Task: estimate the r²SCAN with spin–orbit coupling result for electrons in BaAl2Si3O4N4 (Cmc21).
Answer: maximum PF/τ at 300 K 3.1 ×10¹⁰ W/(m K² s), maximum PF/τ at 600 K 8.1 ×10¹⁰ W/(m K² s) and maximum PF/τ at 900 K 14 ×10¹⁰ W/(m K² s)

Q: What does DFT (r2SCAN) give for orthorhombic Li2Si3O7 (Pbcm) (remark: without LO-TO splitting)?
A: The highest Γ-point phonon frequency is 1264 cm^-1.

Q: What does r²SCAN with spin–orbit coupling give for electrons in TbP (Fm-3m) (remark: The undoped crystal's own electrons and holes change the coefficient by 10 μV/K or more up to 10²⁰ per cm³ at 300 K, up to 10²⁰ at 600 K and up to 10²¹ at 900 K, and the second set's often at heavier doping and lower temperature too. Those values hang on the overlap, and on giving electrons and holes the same relaxation time. r2SCAN can close a real gap. In the DFT code and without spin-orbit coupling, HSE06 gives these bands no gap)?
A: The maximum PF/τ at 300 K is 2.2 ×10¹⁰ W/(m K² s), the maximum PF/τ at 600 K is 8.4 ×10¹⁰ W/(m K² s) and the maximum PF/τ at 900 K is 17 ×10¹⁰ W/(m K² s).

Q: What does r²SCAN with spin–orbit coupling give for electron transport in hexagonal Sc2(SeO3)3 (P6_3/m)?
A: The maximum PF/τ at 300 K is 5.3 ×10¹⁰ W/(m K² s), the maximum PF/τ at 600 K is 12 ×10¹⁰ W/(m K² s) and the maximum PF/τ at 900 K is 16 ×10¹⁰ W/(m K² s).

Task: estimate the r²SCAN+U+rVV10 result for MoO(PO4) (P4/n) (at 600 K).
Answer: size of cubic forces relative to harmonic forces in per cent for classical thermal motion 18, percentage share of four-phonon interactions in the scattering of heat-conducting phonons 13 and coherences' conductivity κ_C as a percentage of total lattice thermal conductivity 7

Task: estimate the DFT (r2SCAN) result for tetragonal CaIn (I4/mmm).
Answer: T_c (μ* = 0.10) 0.11 K and T_c (μ* = 0.16) 0.00 K

Q: What does r²SCAN+U give for GdVO3 (Pnma)?
A: The one-dimensional rms displacement of Gd atoms at 0 K is 0.031 Å, the one-dimensional rms displacement of V atoms at 0 K is 0.036 Å and the one-dimensional rms displacement of O atoms at 0 K is 0.054 Å.

Q: What does r²SCAN+rVV10 give for orthorhombic Rb2Mn3S4 (Ibam)?
A: The one-dimensional rms displacement of Rb atoms at 0 K is 0.053 Å, the one-dimensional rms displacement of Mn atoms at 0 K is 0.049 Å and the one-dimensional rms displacement of S atoms at 0 K is 0.055 Å.

Task: estimate the r²SCAN+rVV10 result for orthorhombic InAsS3 (Cmc2_1).
Answer: calculated direct band gap 1.67 eV

Q: What does DFT (r2SCAN) give for tetragonal AgNi2VS4 (P-42m) (T/K = 600)?
A: The lattice heat conductivity is 0.83 W m-1 K-1, the isotopically pure lattice thermal conductivity is 0.83 W m-1 K-1, the lattice thermal conductivity at a crystallite size of 100 nm is 0.69 W m-1 K-1, the thermal diffusivity α (lattice only) is 0.43 mm²/s, the constant-volume volumetric heat capacity ρc_v is 1.94 MJ/(m³ K) and the heat-capacity-weighted anharmonic linewidth-to-frequency ratio in percent is 7.3.

Q: What does DFT (r2SCAN) give for tetragonal Hf5Te4 (I4/m)?
A: The u_rms of Hf along c at 298 K is 0.086 Å, the root-mean-square displacement of hafnium perpendicular to the c axis at 298 K is 0.076 Å, the u_rms of Te along c at 298 K is 0.078 Å and the root-mean-square displacement of tellurium perpendicular to the c axis at 298 K is 0.082 Å.

Q: What does DFT (r2SCAN) give for ZnMoO4 (P2/c)?
A: The dimensionless Fröhlich coupling strength for electrons is 2.27, the binding energy of the electron polaron is 150 meV, the polaron effective mass m*_p (electron) is 2.0 m0 and the effective LO phonon energy ħω_LO is 64 meV.